First-principles data

HSE06 gives Ba1 Fe1 O8 S2 in P-1 a theoretical band gap of 4.21 eV.